Calculated properties

Task: estimate the QSGW result for ZrCdSi2O7 (C2, no. 5).
Answer: theoretical bandgap 7.14 eV

Q: What does DFT-r2SCAN give for Cr4ScC4 (I4/m, no. 87) (under uniaxial strain of -0.5% in the [110] direction)?
A: The theoretical bandgap is 0.00 eV.

Q: What does HSEsol give for SnCa2O4 (Pbam, no. 55) (biaxially strained by -1.5% in the (010) plane)?
A: The theoretical bandgap is 4.60 eV.
In experiments on unstrained SnCa2O4 (Pbam), the band gap is 5.05 eV.

Task: estimate the DFT-HSE06 result for Nb6HfC2N5 (Imm2, no. 44).
Answer: theoretical bandgap 0.00 eV

Task: estimate the DFT-PBEsol result for Ni2GeSi (P21, no. 4).
Answer: theoretical bandgap 0.00 eV

Task: estimate the MS1 result for ThSnS3 (P21/m).
Answer: theoretical bandgap 1.34 eV

Task: estimate the HSE06+D3 result for C14H14N4O6 (P-1, no. 2) (at 2 GPa).
Answer: theoretical bandgap 3.53 eV

Task: estimate the DD-RSH-CAM result for SnZnSSe (P63mc, no. 186).
Answer: theoretical bandgap 1.33 eV

Q: What does DFT-HSE06 give for Bi3AuPd4Ba2 (P-4m2, no. 115) (in the Ba2Pd4AuSb3 lattice)?
A: The theoretical bandgap is 0.00 eV.

Task: estimate the DFT-HSE06 result for Mg2Cd5Te7 (R3m, no. 160) (under uniaxial strain of -1.6% in the [0001] direction).
Answer: theoretical bandgap 1.85 eV

Q: What does rev-vdW-DF2 give for orpiment (As2S3) (P21/c, no. 14)?
A: The theoretical bandgap is 1.56 eV.
In experiments on it, the band gap is 2.5 eV (monoclinic).

Q: What does DFT-PBEsol give for Fe3Pb4O8Cl (P4/mmm, no. 123) (at 6 GPa)?
A: The theoretical bandgap is 0.00 eV.